Calculated properties

the gas-phase reaction SiMe2Cl2 + H2O → SiMeCl2(OH) + CH4 by r2SCAN-D4//PBE0-D3(BJ) → reaction enthalpy at 298 K -105.6 kJ/mol
gas-phase dissociation AlMe3(CO)⁺ → AlMe3⁺ + CO by ωB97M-V//ωB97X-D3(BJ) (remark: not checked against measurements) → dissociation energy at 0 K 0.57 eV
Mo(HCl)(NH)Cl on Mo/N-terminated β-Mo2N(001) by rev-vdW-DF2 (remark: some starts fell apart, so it may be short-lived) → net Bader charge on the adsorbate -0.60 e, work function change on adsorption (one adsorbate per 1.08 nm²) -0.69 eV, highest harmonic wavenumber of the adsorbate 3410 cm-1
tBuNH2 adsorbed on Si0.5Ge0.5(100)-(2×1), with one H on each dimer atom, coverage 0.82 per nm², intact by r2SCAN+rVV10 (remark: not checked against measurements; one random arrangement of the alloy) → adsorption energy (negative if bound) -0.35 eV
NiSi2 in Fm-3m, O in an interstitial position (O_i), in the lowest form on its migration path by RPBE (remark: not checked against measurements) → lowest principal value of the elastic dipole (positive if it expands the crystal) 4.1 eV, middle principal value of the elastic dipole (positive if it expands the crystal) 9.3 eV, highest principal value of the elastic dipole (positive if it expands the crystal) 20.3 eV
gas-phase reaction Ru(cod)(CO)3 → Ru(CO)3 + cod, cod: 1,5-cyclooctadiene by ωB97M(2)//PBE0-D3(BJ) (remark: not checked against measurements) → bond dissociation enthalpy at 298 K 276.4 kJ/mol
gas-phase reaction [Li(NMe2)]2 → 2 Li(NMe2) by r2SCAN-D4//PBE0-D3(BJ) (remark: not checked against measurements) → dissociation enthalpy at 298 K 224.2 kJ/mol
aqueous process yielding Si(OH)2(GeH3)(OP(O)(OH)2) + GeH4 from H3PO4 + Si(OH)2(GeH3)2, undissociated molecules at 1 mol/L in pure water, no explicit solvent by r2SCAN-D4/SMD//B3LYP-D4 (remark: checked against only a few measurements) → Gibbs energy of reaction at 25 °C -101.9 kJ/mol
chlorine-passivated Si(100)-2×1 surface with a single Cl on every dimer atom, C atom (in C2HF3O2; bonded to 2 O and C, and to Si of the surface) of reacted CF3COOH (inserted into a surface Si-Si bond), coverage 0.85 per nm² by PBEsol ΔSCF on r2SCAN+rVV10 geometries (remark: other products may be lower) → core-level C 1s binding energy (from the vacuum level of the adsorbate-free surface, calibrated to one measured line) 293.01 eV
a single C adatom on bare AlN(10-10) by HSE06+D3(BJ)//r2SCAN+rVV10 (remark: not checked against measurements) → adsorption energy from the free atom (negative if bound) -4.430 eV
B4 AlN with 8.33% P occupancy of the anion site, stress-free, Al48P4N44 cell by DFT-PBEsol → static permittivity perpendicular to c (at fixed strain) 9.02, static permittivity along c (at fixed strain) 11.45
F in place of one Si atom 5.4 Å below the Si-terminated C49-TiSi2(021) surface, axes a < c < b by rev-vdW-DF2 (remark: this method missed its lab check on pure metals; the real surface would probably be partly covered by its own adatoms) → substitution energy (F taken from gaseous HF minus ½ H2, Si returned to solid Si) 1.67 eV
a-In-Ga-O (cation ratio In:Ga = 1:2), Ga atom (bonded to 4 O; to 5 O without the defect; 2.51 Å from the defect) at interstitial H (charge -1; as a hydroxyl; nearest metals Ga at 2.5 Å, In at 2.6 Å, Ga at 2.7 Å, In at 2.7 Å and In at 3.5 Å) by DFT-r2SCAN (remark: such values missed their lab check; a learned potential made the glass; metals trap two of the electrons, and in HSE06 such forms are almost never as stable as charge +1; includes a lasting rearrangement of the glass) → quadrupole coupling C_Q of ⁷¹Ga 25.4 MHz, field-gradient asymmetry η 0.83
regular O atom near the interface of amorphous Al2O3 on β-Ga2O3(-201), 3.4 Å into the amorphous Al2O3 from interface 1, total charge +1, reaction: O-H → H on another O, sought towards the channel's middle by DFT-HSE06 (remark: one path at one site in one model; the reactants have a lower arrangement; not checked against measurements) → forward barrier 0.24 eV, reaction energy (final less initial state) 0.17 eV
IrAl in Pm-3m, Ir interstitial (Ir_i), Ir-Ir dumbbell on Ir's site, oriented about ⟨101⟩ by DFT-r2SCAN → relaxation volume (108-site supercell) 31.2 Å³, Bader charge of the interstitial Ir atom -1.84 e
SiO2 (amorphous, dried, strained exposed Si, 1.4 free OH/nm²), MoCl5 adsorbed on a full inhibitor layer of (dimethylamino)trimethylsilane (bound by SiMe3(NMe2) → SiC3H9* + C2H6N*; 0.7 per nm²), 1.45 nm² cell, gas at 10 Pa by transition-state theory on rev-vdW-DF2//r2SCAN+rVV10 (remark: not checked against measurements; one patch of a glass that a learned potential made; the slab has a lower form; with estimated vibrations) → log10 of the equilibrium fractional coverage by the intact molecule, ignoring reactions (400 °C) -7.3
the gas-phase dissociative ionization e⁻ + iPrOH → CH3CHOH⁺ + CH3 + 2 e⁻, parent molecule: isopropanol by CCSD(T)//ωB97X-D3(BJ) → thermochemical threshold energy at 0 K 10.39 eV
the gas-phase reaction ZrCl3Br → ZrCl3 + Br by a collision-limit estimate on ωB97M-V//PBE0-D3(BJ) (remark: not checked against measurements) → log10 of an upper bound on the high-pressure rate constant in s⁻¹ (200 °C) -26.9, log10 of an upper bound on the high-pressure rate constant in s⁻¹ (300 °C) -19.4, log10 of an upper bound on the high-pressure rate constant in s⁻¹ (400 °C) -14.0
gas-phase dissociative ionization e⁻ + SiHMeCl → SiMeCl⁺ + H + 2 e⁻ by PBE0-D3(BJ)//ωB97X-D3(BJ) (remark: not checked against measurements) → thermochemical threshold energy at 0 K 10.91 eV
gaseous Al(PH3), name: (phosphine)aluminium by binary-encounter-Bethe (BEB) theory on Hartree-Fock orbitals with an ωB97M-V threshold (remark: not checked against measurements) → electron-impact ionization rate coefficient (Maxwellian electrons, kT = 2 eV) 3.9e-15 m³/s, electron-impact ionization rate coefficient (Maxwellian electrons, kT = 3 eV) 1.4e-14 m³/s, electron-impact ionization rate coefficient (Maxwellian electrons, kT = 5 eV) 4.4e-14 m³/s, electron-impact ionization rate coefficient (Maxwellian electrons, kT = 10 eV) 1.3e-13 m³/s
reaction Co(Me-amd)2(g) + 2/3 Si3H8(g) → CoSi2(s) + 2 CH3NC(CH3)NCH2(g) + 11/3 H2(g), Me-amd: N,N'-dimethylacetamidinate by ωB97M(2) with measured sublimation enthalpies and rev-vdW-DF2's formation energy of the solid (remark: the same calculation in ωB97M-V missed its lab check) → reaction enthalpy at 298 K -0.29 eV
a-Ta2O5 slab with 4.7 surface OH per nm², reaction O-H* + HfCp2Me2 → O-Hf(C5H5)2Me* + CH4 (HfCp2Me2 = bis(cyclopentadienyl)dimethylhafnium), 1.27 nm² cell, gas at 10 Pa by transition-state theory on HSE06-D3(BJ)//r2SCAN+rVV10 (remark: not checked against measurements; one patch of a glass that a learned potential made; the slab has a lower form) → Arrhenius activation energy of desorption of the gaseous product (250 °C) 0.15 eV, log10 of the rate constant of desorption of the gaseous product in s⁻¹ (250 °C) 11.6
cobalt-doped tetragonal Hf0.5Zr0.5O2 (space group P42/nmc) with Co on 3.12% of its cation sites and compensating vacancies on 1.56% of its O sites, stress-free, one quasi-random Zr16Hf15CoO63 cell by r2SCAN+rVV10 → volume per cation site 33.20 Å³, net spin moment of the cell (from a start with parallel spins) 3 μB
an O vacancy with added 2 H near the interface of amorphous SiO2 on amorphous InGaZnO4, 0.3 Å into the amorphous SiO2 from interface 1 by DFT-r2SCAN (remark: one site in one model; one charge is only metastable; the same calculation in HSE06 missed its lab check) → transition level above valence band of amorphous InGaZnO4 (+2/+1) 4.78 eV, transition level above valence band of amorphous InGaZnO4 (+2/0) 2.45 eV
GaAs in F-43m, inclusion of four hexagonally stacked layers on (111), both faces together by HSE06 on r2SCAN geometries → step in an electron's potential energy across the fault (going towards the cation face) 0.008 eV
amorphous In-Ga-Zn-O (In:Ga:Zn = 2:2:1), Ga atom (bonded to 5 O at 1.84 to 2.05 Å), defect-free, quenched sample 1 by r2SCAN with semicore states (remark: such values missed their lab check; a learned potential made the glass) → quadrupole coupling C_Q of ⁷¹Ga -31.1 MHz
amorphous In-Ga-Zn-O (In:Ga:Zn = 4:2:3), O atom (bonded to 2 In and 2 Zn; 3.72 Å from the defect) at interstitial H (charge -1; as a hydroxyl; nearest metals Zn at 2.6 Å, In at 2.6 Å, In at 2.7 Å, Ga at 2.8 Å and Ga at 3.1 Å) by LAK on r2SCAN geometries (remark: such values missed their lab check; a learned potential made the glass; it may ionize in a larger cell; metals trap two of the electrons, and in HSE06 such forms are almost never as stable as charge +1; the sign means little, as η is near 1) → quadrupole coupling C_Q of ¹⁷O 2.36 MHz
second intermediate in the aqueous cleavage of the Si-H bond of Si(OH)F2-H by HF2⁻, 3 further explicit waters, etchant at 1 mol/L, associative path; at this point: adduct by B3LYP-D4/C-PCM → Si-H distance (bond to the leaving group) 1.503 Å
tetragonal (P42/nmc) HfO2 with La on 6.25% of the cation sites and compensating vacancies on 1.56% of the O sites, clamped to the polar phase's (111) plane at -2% biaxial strain, in its own lowest orientation, one quasi-random Hf30La2O63 cell by r2SCAN+rVV10 (remark: the tetragonal cell is distorted, and is tetragonal only on average) → mean Bader charge of La 2.15 e, mean Bader charge of Hf 2.73 e, mean Bader charge of O -1.37 e
free-standing ZrO2 slab (parent phase: cubic Fm-3m, orientation: (100), cation layers: 2), bare, held to its symmetry by r2SCAN+rVV10 (remark: not checked against measurements; keeps its phase only while its symmetry is held) → mean bond length in cation layer 1 (counted from the surface, mean of both faces) 2.162 Å
InGaZnO4 in P2/m, vacancy of O next to a vacancy of Zn, Ga and Zn ordered in rows, charge +1, spin 1/2, on the O site with 2 Ga and 2 Zn at a mean 1.99 Å, about C1 symmetry, nucleus: In with 6 O at 2.13 to 2.21 Å, 2.21 Å from the atom with the most spin by PBEsol on HSE06 geometries → quadrupole coupling eQVzz/h of ¹¹⁵In 150 MHz, net spin on the atom (in its Voronoi cell) -0.004 electrons
second intermediate in the aqueous cleavage of the Si-N bond of Si(NH2)3-N(SiH3)2 (a cluster model of silicon nitride) by F⁻ with NH4⁺, 3 further explicit waters, etchant at 1 mol/L, its parts already together, associative path; at this point: adduct by ωB97M-V/SMD//B3LYP-D4 → Si-N Wiberg bond order (bond to the leaving group) 0.66, intrinsic atomic orbital charge on the central Si 1.73 e, intrinsic atomic orbital charge on the leaving N -1.34 e, Si-O Wiberg bond order (new bond) 0.77